Computed values

| Formula | Space group | Case | Functional | Remark | Result |
|---|---|---|---|---|---|
| Ge₂SiP₃ | - | isolated sheet, +4.5% in-plane biaxial strain | MACE-MPA-0+D3(BJ) (machine-learned potential) | - | energy relative to the unstrained cell 37.73 meV/atom; mean in-plane stress, positive in tension 3.839 N/m |
| GaBNSb | P3m1 | sheared by +3.6% between the [112̄0] and [11̄00] axes | PET-OMat-S (machine-learned potential) | - | energy relative to the unstrained cell 3.640 meV/atom; shear stress 2.114 GPa |
| Hf₃Zr₄N₇ | C2/m | biaxially strained by +3% in the (100) plane | PET-OMat-S (machine-learned potential) | - | energy relative to the unstrained cell 27.01 meV/atom; mean in-plane stress, positive in tension 11.94 GPa |
| Li₄CuAsF₃ | P6/mmm | sheared by +3.6% between the [0001] and [112̄0] axes | PET-MAD-S 1.6 (machine-learned potential) | - | energy relative to the unstrained cell 0.404 meV/atom; shear stress 0.283 GPa |
| cotunnite (PbCl₂) | - | +0.8% [100] uniaxial strain | r2SCAN | - | energy relative to the unstrained cell 0.144 meV/atom; uniaxial stress, positive in tension 0.221 GPa |
| ScTaO₄ | Cmc2₁ | under uniaxial strain of +3% in the [010] direction, other dimensions fixed | PBEsol | - | energy relative to the unstrained cell 5.669 meV/atom; uniaxial stress, positive in tension 5.419 GPa |
| BiSbTe₃ | - | isolated sheet, +3% in-plane biaxial strain | LDA | - | energy relative to the unstrained cell 12.82 meV/atom; mean in-plane stress, positive in tension 2.062 N/m |
| MgCd₃Zn₂O₆ | Cm | biaxially strained by +1.6% in the (001) plane, cell otherwise fixed | SevenNet-l3i5 (machine-learned potential) | - | energy relative to the unstrained cell 5.649 meV/atom; mean in-plane stress, positive in tension 3.758 GPa |
| TiAsCl | P3m1 | biaxially strained by +1% in the (0001) plane | LDA | - | energy relative to the unstrained cell 1.676 meV/atom; mean in-plane stress, positive in tension 1.350 GPa |
| wurtzite InSb | P6₃mc | biaxially strained by +2% in the (0001) plane | PBEsol | - | energy relative to the unstrained cell 6.618 meV/atom; mean in-plane stress, positive in tension 1.582 GPa |
| stishovite (SiO₂) | - | sheared by +2.4% between the [100] and [001] axes | non-SCC DFTB (tight binding) | - | energy relative to the unstrained cell 3.786 meV/atom; shear stress 6.754 GPa |
| BaSrTiHfO₆ | I4̄ | biaxially strained by -1% in the (110) plane | PET-MAD-S 1.6 (machine-learned potential) | - | energy relative to the unstrained cell 3.155 meV/atom; mean in-plane stress, positive in tension -3.868 GPa |
| TaNbC₂ | P6̄ | biaxially strained by -1% in the (101̄0) plane | PET-OMAD-S (machine-learned potential) | - | energy relative to the unstrained cell 3.484 meV/atom; mean in-plane stress, positive in tension -4.828 GPa |
| akimotoite (MgSiO₃) | - | under uniaxial strain of +2% in the [0001] direction, other dimensions fixed | PET-OMat-S (machine-learned potential) | - | energy relative to the unstrained cell 3.680 meV/atom; uniaxial stress, positive in tension 6.336 GPa |
| 3R-MoS₂ | R3m | under uniaxial strain of +2% in the [0001] direction, other dimensions fixed | PBE+D3(BJ) | - | energy relative to the unstrained cell 0.821 meV/atom; uniaxial stress, positive in tension 0.979 GPa |
| W2MoO9 | P-3m1 | -0.8% uniaxial strain along [0001] | PBEsol | - | energy relative to the unstrained cell 0.518 meV/atom; uniaxial stress, positive in tension -1.464 GPa |
| rhombohedral GeTe | - | biaxially strained by -1.6% in the (112̄0) plane | r2SCAN | - | energy relative to the unstrained cell 4.069 meV/atom; mean in-plane stress, positive in tension -1.364 GPa |
| InGa₂N₃ | P6₃mc | +2% [112̄0] uniaxial strain | PET-OMat-S (machine-learned potential) | - | energy relative to the unstrained cell 3.572 meV/atom; uniaxial stress, positive in tension 4.265 GPa |
| Sn₇Si | P3m1 | biaxially strained by -1.5% in the (0001) plane | GFN1-xTB (tight binding) | - | energy relative to the unstrained cell 4.592 meV/atom; mean in-plane stress, positive in tension -1.339 GPa |
| GaAl2P3 | P3m1 | -2.4% biaxial strain in the (0001) plane | PET-OMat-S+D3(BJ) (machine-learned potential) | - | energy relative to the unstrained cell 14.53 meV/atom; mean in-plane stress, positive in tension -4.907 GPa |
| HfZr₄N₅ | R3̄m | +3% [0001] uniaxial strain | PET-MAD-S 1.6 (machine-learned potential) | - | energy relative to the unstrained cell 8.383 meV/atom; uniaxial stress, positive in tension 7.564 GPa |
| In₃PAsSb | Cm | biaxially strained by +2.25% in the (001) plane | PET-MAD-S 1.6 (machine-learned potential) | - | energy relative to the unstrained cell 7.479 meV/atom; mean in-plane stress, positive in tension 1.788 GPa |
| Na₂MgSn | P6₃/mmc | biaxially strained by +3% in the (0001) plane | PBEsol | - | energy relative to the unstrained cell 10.71 meV/atom; mean in-plane stress, positive in tension 2.084 GPa |
| Sn3Ge5 | P3m1 | -1% uniaxial strain along [1-100] | PET-OMat-S+D3(BJ) (machine-learned potential) | - | energy relative to the unstrained cell 0.680 meV/atom; uniaxial stress, positive in tension -0.778 GPa |
| GeSi₉ | I4̄m2 | -0.8% [100] uniaxial strain | SevenNet-l3i5 (machine-learned potential) | - | energy relative to the unstrained cell 0.518 meV/atom; uniaxial stress, positive in tension -0.998 GPa |
| β′-AgZn | Pm3̄m | under uniaxial strain of +2.25% in the [110] direction, other dimensions fixed | MACE-MPA-0 (machine-learned potential) | - | energy relative to the unstrained cell 3.218 meV/atom; uniaxial stress, positive in tension 2.740 GPa |
| Hf₃ZrN₄ | R3̄m | biaxially strained by +2% in the (101̄0) plane | SevenNet-l3i5 (machine-learned potential) | - | energy relative to the unstrained cell 11.89 meV/atom; mean in-plane stress, positive in tension 7.950 GPa |
| CdZn₃O₄ | Amm2 | biaxially strained by +1% in the (001) plane, cell otherwise fixed | PBE | - | energy relative to the unstrained cell 1.775 meV/atom; mean in-plane stress, positive in tension 2.324 GPa |
| GeSc₂Se₂Te₂ | Imm2 | biaxially strained by -1% in the (001) plane | LDA | - | energy relative to the unstrained cell 3.170 meV/atom; mean in-plane stress, positive in tension -1.864 GPa |
| VTa₂NbO₈ | Cmm2 | biaxially strained by +2% in the (001) plane, cell otherwise fixed | PBEsol | doubtful | energy relative to the unstrained cell 13.91 meV/atom |
| In₂Al₂AsSb₃ | Pmm2 | biaxially strained by -0.8% in the (100) plane | PET-OMAD-S (machine-learned potential) | - | energy relative to the unstrained cell 1.193 meV/atom; mean in-plane stress, positive in tension -0.791 GPa |
| Ga₈Se₅S₃ | Cm | biaxially strained by -3.6% in the (100) plane, cell otherwise fixed | SevenNet-l3i5+D3(BJ) (machine-learned potential) | - | energy relative to the unstrained cell 27.74 meV/atom; mean in-plane stress, positive in tension -5.760 GPa |